Computed values

- Na₂HI (space group P4/mmm, No. 123), at 1 GPa: revPBE m_e* 0.48 mₑ
- GaAl5P6 (space group Cm), +2% biaxial strain in the (100) plane: GLLB-SC m_e* 0.37 mₑ
- Li₂TaNbO₆ (space group R3, No. 146), +1.6% biaxial strain in the (0001) plane: mBJ (remark: doubtful) m_e* 1.95 mₑ
- Al4PAs3 (space group Amm2): DFT (r2SCAN) m_e* 0.30 mₑ
- rutile-type silica, at 8 GPa: PBEsol+D3(BJ) m_e* 0.45 mₑ; vs measured: SiO2 (amorphous): electron mass 0.5 m_e (film, tunnelling effective mass, thermally grown thin oxide, Fowler-Nordheim tunnelling)
- Pb₂ZrSnO₆ (space group P4mm, No. 99): DFT (LDA) m_e* 0.34 mₑ
- ZnV₂O₆ (zinc metavanadate) (space group C2, No. 5), +1.6% biaxial strain in the (001) plane: DFT (r2SCAN) (remark: doubtful: this method may have relaxed the cell to another structure than the given one) m_e* 4.44 mₑ
- Ca₂ScVO₆ (space group I4/m, No. 87): DFT (LDA) m_e* 0.90 mₑ
- MgZnSc₄O₈ (space group F-43m, No. 216): mBJ m_e* 1.21 mₑ
- GaScO₃ (space group R3c, No. 161), -0.8% uniaxial strain along [11-20]: DFT (PBE) m_e* 0.47 mₑ
- ordered Sn₀.₅Si₀.₅O₂ (space group F-43m, No. 216), at 2 GPa: DFT (PBEsol) m_e* 0.49 mₑ
- Hf₂ZrTiO₈ (space group C222, No. 21), +3% biaxial strain in the (001) plane: rev-vdW-DF2 (remark: doubtful) m_e* 0.96 mₑ